Calculated properties

amorphous In-Ga-O with In:Ga = 1:5, O atom (bonded to 3 Ga; 1.86 Å from the defect) at interstitial H (charge -1; as a hydroxyl; nearest metals Ga at 2.5 Å, In at 2.6 Å, Ga at 2.7 Å, Ga at 3.0 Å and Ga at 3.1 Å) by r²SCAN (remark: such values missed their lab check; a learned potential made the glass; metals trap two of the electrons, and in HSE06 such forms are almost never as stable as charge +1) → C_Q (e²qQ/h) of ¹⁷O 4.00 MHz, η (EFG) 0.71
a-In–Ga–Zn–O with cation ratio In:Ga:Zn = 3:1:1, O atom (bonded to 2 In, 1 Ga and 1 Zn at 1.85 to 2.30 Å), quenched structure 4, no defects by HSE06 on r²SCAN geometries (remark: such values missed their lab check; a learned potential made the glass) → C_Q (e²qQ/h) of ¹⁷O -3.24 MHz
a-In–Ga–Zn–O with cation ratio In:Ga:Zn = 1:3:2, O atom (bonded to 1 In and 2 Ga; 3.30 Å from the defect) at an O vacancy holding one H (charge +1; as H on metal; the missing O was bonded to 2 Ga and 1 Zn; nearest metals Ga at 1.7 Å, Zn at 1.9 Å, Ga at 2.1 Å, Ga at 2.9 Å and In at 3.5 Å) by HSE06 on r²SCAN geometries (remark: such values missed their lab check; a learned potential made the glass) → C_Q (e²qQ/h) of ¹⁷O 4.73 MHz
amorphous Ga-Zn oxide (Ga:Zn = 1:1), O atom (bonded to 2 Ga and 1 Zn; 3.69 Å from the defect) at interstitial H (charge -1; as H on metal; nearest metals Zn at 1.6 Å, Ga at 2.2 Å, Ga at 2.4 Å, Ga at 2.9 Å and Ga at 3.0 Å) by r²SCAN (remark: such values missed their lab check; a learned potential made the glass; usually not the lowest form at this charge) → C_Q (e²qQ/h) of ¹⁷O 5.08 MHz, η (EFG) 0.55
a-In–Ga–Zn–O with cation ratio In:Ga:Zn = 3:1:2, O atom (bonded to 3 In and 1 Zn; 2.92 Å from the defect) at interstitial H (charge +1; as a hydroxyl; nearest metals Zn at 2.3 Å, Zn at 2.3 Å, Zn at 2.5 Å, In at 2.6 Å and In at 2.7 Å) by HSE06 on r²SCAN geometries (remark: such values missed their lab check; a learned potential made the glass) → C_Q (e²qQ/h) of ¹⁷O 1.42 MHz
amorphous InGaZnO4 (cooled at 3 K/ps), O atom (bonded to 1 In, 1 Ga and 2 Zn at 1.87 to 2.24 Å), defect-free, quenched sample 3 by LAK on r²SCAN geometries (remark: such values missed their lab check; a learned potential made the glass) → C_Q (e²qQ/h) of ¹⁷O -3.30 MHz
a-In–Ga–Zn–O with cation ratio In:Ga:Zn = 2:1:2, O atom (bonded to 3 In and 1 Zn; 3.65 Å from the defect) at interstitial H (charge -1; as H on metal; nearest metals Zn at 1.7 Å, In at 1.8 Å, In at 2.4 Å, In at 3.1 Å and Zn at 3.6 Å) by HSE06 on r²SCAN geometries (remark: such values missed their lab check; a learned potential made the glass; usually not the lowest form at this charge) → C_Q (e²qQ/h) of ¹⁷O 1.17 MHz
amorphous In-Ga-O with In:Ga = 1:1, O atom (bonded to 2 In and 1 Ga; 2.99 Å from the defect) at an O vacancy holding one H (charge +1; as H on metal; the missing O was bonded to 2 In and 1 Ga; nearest metals In at 1.8 Å, In at 2.0 Å, Ga at 2.8 Å, In at 3.6 Å and Ga at 3.7 Å) by LAK on r²SCAN geometries (remark: such values missed their lab check; a learned potential made the glass; includes a lasting rearrangement of the glass) → C_Q (e²qQ/h) of ¹⁷O 4.13 MHz
amorphous Ga-Zn-O with Ga:Zn = 1:5, O atom (bonded to 4 Zn; 3.55 Å from the defect) at interstitial H (charge -1; as a hydroxyl; nearest metals Zn at 2.5 Å, Zn at 2.6 Å, Zn at 2.7 Å, Zn at 3.0 Å and Zn at 3.0 Å) by r²SCAN (remark: such values missed their lab check; a learned potential made the glass; it may ionize in a larger cell; metals trap two of the electrons, and in HSE06 such forms are almost never as stable as charge +1) → C_Q (e²qQ/h) of ¹⁷O 2.77 MHz, η (EFG) 0.21
a-In–Ga–Zn–O with cation ratio In:Ga:Zn = 2:3:1, O atom (neighbours Ga at 1.83 Å (which has 4 O), Ga at 1.94 Å (5 O), Zn at 2.25 Å (5 O), In at 2.38 Å (6 O); 2.39 Å from the defect) at an O vacancy (charge +2; the missing O was bonded to 2 Ga and 1 Zn; nearest metals Zn at 1.6 Å, Ga at 2.4 Å, Ga at 2.7 Å, Zn at 3.5 Å and Ga at 3.5 Å) by HSE06 on r²SCAN geometries (remark: such values missed their lab check; a learned potential made the glass) → C_Q (e²qQ/h) of ¹⁷O -3.28 MHz, η (EFG) 0.83
amorphous In-Ga-Zn oxide (In:Ga:Zn = 4:1:1), O atom (bonded to 4 In; to 3 In without the defect; 2.82 Å from the defect) at interstitial H (charge -1; as H on metal; nearest metals Zn at 1.7 Å, In at 2.3 Å, In at 2.4 Å, In at 2.5 Å and In at 3.0 Å) by r²SCAN (remark: such values missed their lab check; a learned potential made the glass; usually not the lowest form at this charge; includes a lasting rearrangement of the glass) → C_Q (e²qQ/h) of ¹⁷O -3.05 MHz, η (EFG) 0.53
amorphous In-Ga-Zn oxide (In:Ga:Zn = 2:2:1), O atom (of a hydroxyl; neighbours Ga at 2.01 Å (which has 5 O), In at 2.21 Å (7 O), In at 2.46 Å (6 O); H at 0.971 Å; 0.97 Å from the defect) at interstitial H (charge -1; as a hydroxyl; nearest metals Ga at 2.7 Å, Zn at 2.7 Å, In at 2.9 Å, In at 2.9 Å and In at 3.1 Å) by r²SCAN (remark: such values missed their lab check; a learned potential made the glass; metals trap two of the electrons, and in HSE06 such forms are almost never as stable as charge +1) → C_Q (e²qQ/h) of ¹⁷O -6.84 MHz, η (EFG) 0.54
amorphous In-Ga-Zn oxide (In:Ga:Zn = 1:1:2), O atom (of a hydroxyl; neighbours Zn at 2.05 Å (which has 5 O), Zn at 2.06 Å (4 O), In at 2.37 Å (5 O); H at 0.966 Å; 0.97 Å from the defect) at interstitial H (charge +1; as a hydroxyl; nearest metals Zn at 2.5 Å, Zn at 2.6 Å, In at 2.8 Å, Zn at 2.8 Å and Zn at 2.9 Å) by LAK on r²SCAN geometries (remark: such values missed their lab check; a learned potential made the glass) → C_Q (e²qQ/h) of ¹⁷O -7.08 MHz, η (EFG) 0.26
a-In–Ga–Zn–O with cation ratio In:Ga:Zn = 5:1:6, O atom (bonded to 3 In and 1 Zn; 3.84 Å from the defect) at an O vacancy holding one H (charge -1; as H on metal; the missing O was bonded to 1 In, 1 Ga and 2 Zn; nearest metals Zn at 1.9 Å, Ga at 1.9 Å, In at 2.2 Å, Zn at 2.3 Å and Zn at 3.4 Å) by HSE06 on r²SCAN geometries (remark: such values missed their lab check; a learned potential made the glass; it may ionize in a larger cell; metals trap two of the electrons, and in HSE06 such forms are almost never as stable as charge +1) → C_Q (e²qQ/h) of ¹⁷O -3.71 MHz
amorphous-phase Ga₂O₃, O atom (bonded to 3 Ga; 3.78 Å from the defect) at an O vacancy (charge +2; the missing O was bonded to 3 Ga; nearest metals Ga at 1.9 Å, Ga at 2.1 Å, Ga at 2.3 Å, Ga at 3.0 Å and Ga at 3.1 Å) by HSE06 on r²SCAN geometries (remark: such values missed their lab check; a learned potential made the glass; includes a lasting rearrangement of the glass) → C_Q (e²qQ/h) of ¹⁷O 5.95 MHz
amorphous In-Ga-Zn oxide (In:Ga:Zn = 2:1:1), O atom (bonded to 3 In and 1 Ga; to 2 In and 1 Ga without the defect; 2.56 Å from the defect) at an O vacancy (charge +2; the missing O was bonded to 1 In and 2 Ga; nearest metals In at 2.0 Å, Ga at 2.6 Å, Ga at 2.7 Å, Zn at 3.1 Å and Zn at 3.3 Å) by HSE06 on r²SCAN geometries (remark: such values missed their lab check; a learned potential made the glass) → C_Q (e²qQ/h) of ¹⁷O 2.88 MHz
amorphous In-Ga-O with In:Ga = 3:1, O atom (bonded to 3 In and 1 Ga at 1.92 to 2.41 Å), quenched structure 4, no defects by r²SCAN (remark: such values missed their lab check; a learned potential made the glass) → C_Q (e²qQ/h) of ¹⁷O -4.01 MHz, η (EFG) 0.58
amorphous In-Zn oxide (In:Zn = 1:2), O atom (bonded to 4 In; 2.78 Å from the defect) at an O vacancy holding one H (charge +1; as H on metal; the missing O was bonded to 1 In and 3 Zn; nearest metals Zn at 1.6 Å, Zn at 2.3 Å, In at 2.3 Å, Zn at 2.9 Å and Zn at 3.6 Å) by LAK on r²SCAN geometries (remark: such values missed their lab check; a learned potential made the glass; includes a lasting rearrangement of the glass) → C_Q (e²qQ/h) of ¹⁷O 2.00 MHz
a-In–Ga–Zn–O with cation ratio In:Ga:Zn = 1:2:1, O atom (bonded to 1 In, 1 Ga and 2 Zn; 2.63 Å from the defect) at interstitial H (charge -1; as H on metal; nearest metals Zn at 1.6 Å, In at 2.2 Å, Ga at 2.2 Å, Ga at 3.3 Å and Zn at 3.6 Å) by LAK on r²SCAN geometries (remark: such values missed their lab check; a learned potential made the glass; usually not the lowest form at this charge; includes a lasting rearrangement of the glass) → C_Q (e²qQ/h) of ¹⁷O -2.87 MHz
a-In–Ga–Zn–O with cation ratio In:Ga:Zn = 10:1:1, O atom (bonded to 2 In and 1 Ga; 2.40 Å from the defect) at interstitial H (charge +1; as a hydroxyl; nearest metals In at 2.6 Å, In at 2.7 Å, In at 2.8 Å, Ga at 3.0 Å and In at 3.2 Å) by LAK on r²SCAN geometries (remark: such values missed their lab check; a learned potential made the glass) → C_Q (e²qQ/h) of ¹⁷O 4.32 MHz
a-In–Ga–Zn–O with cation ratio In:Ga:Zn = 4:2:3, O atom (bonded to 2 In and 1 Ga; 3.23 Å from the defect) at an O vacancy holding two H (charge 0; as two H on metals; the missing O was bonded to 4 In; nearest metals In at 2.1 Å, In at 2.2 Å, In at 2.6 Å, In at 2.6 Å and In at 3.3 Å) by r²SCAN (remark: such values missed their lab check; a learned potential made the glass) → C_Q (e²qQ/h) of ¹⁷O 5.35 MHz, η (EFG) 0.55
amorphous In-Ga-Zn oxide (In:Ga:Zn = 5:1:3), O atom (bonded to 2 In and 1 Ga at 2.00 to 2.09 Å), defect-free, quenched sample 4 by r²SCAN (remark: such values missed their lab check; a learned potential made the glass) → C_Q (e²qQ/h) of ¹⁷O 3.16 MHz, η (EFG) 0.70
amorphous-phase In₂O₃, O atom (bonded to 4 In; to 3 In without the defect; 3.94 Å from the defect) at interstitial H (charge -1; as H on metal; nearest metals In at 1.8 Å, In at 1.9 Å, In at 3.2 Å, In at 3.3 Å and In at 3.4 Å) by LAK on r²SCAN geometries (remark: such values missed their lab check; a learned potential made the glass; usually not the lowest form at this charge; includes a lasting rearrangement of the glass) → C_Q (e²qQ/h) of ¹⁷O 1.81 MHz
amorphous In-Ga-O with In:Ga = 1:2, O atom (bonded to 3 Ga; 3.78 Å from the defect) at interstitial H (charge +1; as a hydroxyl; nearest metals Ga at 2.4 Å, Ga at 2.4 Å, Ga at 2.7 Å, Ga at 2.8 Å and Ga at 3.0 Å) by LAK on r²SCAN geometries (remark: such values missed their lab check; a learned potential made the glass; includes a lasting rearrangement of the glass) → C_Q (e²qQ/h) of ¹⁷O 5.24 MHz